[PBE0-D3(BJ)] gaseous WOF4, 10 Pa mixed with 100 Pa of N2 (remark: not checked against measurements): log10 of the equilibrium monomer fraction at 100 °C, per formula unit = 0.0, log10 of the equilibrium monomer fraction at 200 °C, per formula unit = 0.0, log10 of the equilibrium monomer fraction at 300 °C, per formula unit = 0.0, log10 of the equilibrium monomer fraction at 400 °C, per formula unit = 0.0
[ωB97M-V//PBE0-D3(BJ)] gaseous MoOCl4, 10 Pa in 100 Pa of N2 (remark: not checked against measurements): log10 of the equilibrium monomer fraction at 100 °C, per formula unit = 0.0, log10 of the equilibrium monomer fraction at 200 °C, per formula unit = 0.0, log10 of the equilibrium monomer fraction at 300 °C, per formula unit = 0.0, log10 of the equilibrium monomer fraction at 400 °C, per formula unit = 0.0
[r2SCAN-D4//PBE0-D3(BJ)] gaseous HfBr4, 10 Pa in 100 Pa of N2 (remark: not checked against measurements): log10 of the equilibrium monomer fraction at 100 °C, per formula unit = 0.0, log10 of the equilibrium monomer fraction at 200 °C, per formula unit = 0.0, log10 of the equilibrium monomer fraction at 300 °C, per formula unit = 0.0, log10 of the equilibrium monomer fraction at 400 °C, per formula unit = 0.0